Computed values

Zr6FeGaSn (P-6)
functional: PET-OMat-S (machine-learned potential)
transverse speed of sound in a polycrystal: 2.614 km/s
elastic Debye temperature: 316.4 K

In2TaNbO8 (C2)
functional: MACE-MPA-0 (machine-learned potential)
transverse speed of sound in a polycrystal: 2.974 km/s
elastic Debye temperature: 426.3 K

YCuSTe (P21/c)
functional: PBEsol
transverse speed of sound in a polycrystal: 2.366 km/s
elastic Debye temperature: 286.1 K

ordered Ta0.75Nb0.25C (Pm-3m)
functional: PET-OMAD-S (machine-learned potential)
transverse speed of sound in a polycrystal: 3.391 km/s
elastic Debye temperature: 506.8 K

TaNb2Se3 (R32)
functional: PBEsol
transverse speed of sound in a polycrystal: 2.947 km/s
elastic Debye temperature: 378.7 K

MnFe2Al3 (P4/mmm)
functional: PBEsol
transverse speed of sound in a polycrystal: 4.151 km/s
elastic Debye temperature: 602.7 K

MnBeTe2 (Cm)
functional: PBEsol
remark: not the ground state
transverse speed of sound in a polycrystal: 1.962 km/s
elastic Debye temperature: 221.4 K
hole mass (harmonic mean over directions): 0.300 m_e

Fe4CoNiSn6 (Immm)
functional: PET-OMat-S (machine-learned potential)
transverse speed of sound in a polycrystal: 2.178 km/s
elastic Debye temperature: 278.2 K

MgLu3Rh3ZnCu (Pm)
functional: PET-OMAD-S (machine-learned potential)
transverse speed of sound in a polycrystal: 1.841 km/s
elastic Debye temperature: 236.4 K

TaV3Fe4P4 (Pm)
functional: PET-OMat-S (machine-learned potential)
transverse speed of sound in a polycrystal: 4.022 km/s
elastic Debye temperature: 585.2 K

Ti4Ta3MoC6 (P1)
functional: PET-MAD-S 1.6 (machine-learned potential)
transverse speed of sound in a polycrystal: 3.624 km/s
elastic Debye temperature: 524.2 K

Ba4SrMg3Si4 (Pm)
functional: PBEsol
transverse speed of sound in a polycrystal: 2.331 km/s
elastic Debye temperature: 251.8 K

Ca2Pd2SnGe3 (Cm)
functional: PET-MAD-S 1.6 (machine-learned potential)
transverse speed of sound in a polycrystal: 2.226 km/s
elastic Debye temperature: 273.0 K

PdNiPtSi2 (Pmc21)
functional: r²SCAN
transverse speed of sound in a polycrystal: 1.983 km/s
elastic Debye temperature: 282.3 K

Mg2Cd3S4Se (Imm2)
functional: PBEsol
transverse speed of sound in a polycrystal: 2.058 km/s
elastic Debye temperature: 237.7 K

Ba4SnPbBi5 (Pm)
functional: PET-OMat-S (machine-learned potential)
transverse speed of sound in a polycrystal: 1.316 km/s
elastic Debye temperature: 128.6 K

Nb2WSi4Ge2 (C2)
functional: PET-OMAD-S (machine-learned potential)
transverse speed of sound in a polycrystal: 3.864 km/s
elastic Debye temperature: 521.9 K

Ta3VCr2Co2 (I4mm)
functional: PET-OMat-S (machine-learned potential)
transverse speed of sound in a polycrystal: 2.379 km/s
elastic Debye temperature: 330.4 K

Ca2Ni4AlGa3 (C222)
functional: MACE-MPA-0 (machine-learned potential)
transverse speed of sound in a polycrystal: 2.392 km/s
elastic Debye temperature: 310.1 K

Mg2Cd2Te3S (Cm)
functional: r²SCAN
transverse speed of sound in a polycrystal: 1.820 km/s
elastic Debye temperature: 192.7 K

HgAlGaSe2 (C2/m)
functional: PET-MAD-S 1.6 (machine-learned potential)
transverse speed of sound in a polycrystal: 1.389 km/s
elastic Debye temperature: 151.9 K

Zr8SnSi3Ge4 (Cm)
functional: PET-OMat-S (machine-learned potential)
transverse speed of sound in a polycrystal: 3.136 km/s
elastic Debye temperature: 389.1 K

Cs2RbNa15As6 (P31m)
functional: PET-OMAD-S+D3(BJ) (machine-learned potential)
transverse speed of sound in a polycrystal: 1.968 km/s
elastic Debye temperature: 217.1 K

Ga3AlPN2As (Pm)
functional: PBEsol
transverse speed of sound in a polycrystal: 3.551 km/s
elastic Debye temperature: 470.8 K

Cd3Zn2Se3TeS (Cm)
functional: PET-OMat-S (machine-learned potential)
transverse speed of sound in a polycrystal: 1.909 km/s
elastic Debye temperature: 210.6 K

Sr3AlGaAs4 (C2)
functional: PET-OMAD-S+D3(BJ) (machine-learned potential)
transverse speed of sound in a polycrystal: 2.449 km/s
elastic Debye temperature: 276.4 K

FrCs3CuBr3 (Amm2)
functional: PET-MAD-S 1.6 (machine-learned potential)
transverse speed of sound in a polycrystal: 1.153 km/s
elastic Debye temperature: 104.2 K

FeCoPd2As2 (P-4m2)
functional: r²SCAN
remark: doubtful
transverse speed of sound in a polycrystal: 1.813 km/s
elastic Debye temperature: 252.1 K

ScMnRuSi2 (I-4m2)
functional: PBEsol
transverse speed of sound in a polycrystal: 3.525 km/s
elastic Debye temperature: 476.6 K

Co2Ni2PdPt5Cu6 (P1)
functional: EAM (force field)
transverse speed of sound in a polycrystal: 1.927 km/s
elastic Debye temperature: 276.4 K

Mg3CdS3Se (Pmmm)
functional: MACE-MPA-0 (machine-learned potential)
transverse speed of sound in a polycrystal: 3.237 km/s
elastic Debye temperature: 398.9 K

Ru2PdNi3GeSi2 (Amm2)
functional: PET-OMat-S (machine-learned potential)
transverse speed of sound in a polycrystal: 2.913 km/s
elastic Debye temperature: 417.4 K